Calculated properties

Compound	System	Method	Minimum W–Cu separation [Å]	Q_Bader of solute W [e]	Segregation-induced normal expansion of the grain boundary, relative to the undecorated boundary [Å]
W at the Σ13 (431)[-111] symmetric tilt grain boundary in fcc Cu	substituting for Cu, 3.07 solute atoms per nm²	r²SCAN	2.54	0.64	0.04